Computed values

Task: estimate the r2SCAN meta-GGA result for Sc3Mn2Ga6 (space group Pnma).
Answer: net magnetic moment μ 0.00 μ_B/atom

Task: estimate the r2SCAN meta-GGA result for Cu2SnS2 (space group Pm).
Answer: NN Cu–S separation 2.24 angstrom and NN Sn–S separation 2.61 angstrom

Q: What does r2SCAN meta-GGA give for EuPdP (space group P63/mmc)?
A: The modulus of rigidity is 39.7 GPa, the modulus of elasticity is 104 GPa, the Poisson ratio is 0.31, the mass per unit volume is 7.76 g/cm3, the K is 84.5 GPa and the elastic anisotropy index Aᵁ is 0.30.

Task: estimate the r2SCAN+rVV10 result for K2RuBr4Cl2 (space group C2/m).
Answer: ⟨μ_spin(Ru)⟩ including induced moments 2 μB